Computed values

At the SOGGA11 level, C6H8Cl6Cu2N4 (P-1, No. 2) (remark: not the ground state) shows a total magnetic moment per atom of 0.1 μB/atom.
According to GAM, CrMnPt6 intermetallic (P4/mmm, No. 123) has a total magnetic moment per atom of 0.9 μB/atom.
At the SCAN level, Cu2MnCl4 (copper manganese chloride) (I-4, No. 82) shows a total magnetic moment per atom of 0.7 μB/atom.
At the OFR2 level, CoPdPt (Imm2) shows a total magnetic moment per atom of 0.9 μB/atom.
At the PBEsol level, MnRh2TeO8 (P2/m) shows a total magnetic moment per atom of 0.2 μB/atom.
At the r²SCAN level, Sr2Rh4NiP3 (strontium rhodium nickel phosphide) (P-4m2, No. 115) shows a total magnetic moment per atom of 0.1 μB/atom.
According to PBEsol, Mn6ZnSn intermetallic (P-6m2, No. 187) (remark: not the ground state) has a total magnetic moment per atom of 0.8 μB/atom.
At the HISS level, Ir3CoRh4Mn4Si4 (P-43m, No. 215) shows a total magnetic moment per atom of 1.3 μB/atom.
At the PBEsol+U+SOC level, ErCoC (P42/mmc) (-1.6% uniaxial strain along [100]) shows a total magnetic moment per atom of 1.0 μB/atom.
According to PBEsol, CoNiCu3 intermetallic (Imm2, No. 44) (at 5 GPa) has a total magnetic moment per atom of 0.4 μB/atom.
According to optB88-vdW, Fe3PdNi12 intermetallic (P4/mmm, No. 123) has a total magnetic moment per atom of 1.0 μB/atom.
According to r²SCAN, Fe2PtAu3Ir2 intermetallic (Pmmm, No. 47) (under biaxial strain of +1.6% in the (010) plane, other dimensions fixed) has a total magnetic moment per atom of 1.1 μB/atom.
According to MS-PBEl, Mn2C (manganese carbide) (Pnnm, No. 58) (under uniaxial strain of +1.6% in the [010] direction) has a total magnetic moment per atom of 1.7 μB/atom.
At the PBEsol+U+SOC level, RbPrS2 (R-3m) shows a total magnetic moment per atom of 0.5 μB/atom.
According to rVV10, C12H14MnN4O14 (P-1, No. 2) (at 0.5 GPa) has a total magnetic moment per atom of 0.1 μB/atom.
At the LDA level, KReF6 (potassium rhenium fluoride) (Fm-3m, No. 225) shows a total magnetic moment per atom of 0.2 μB/atom.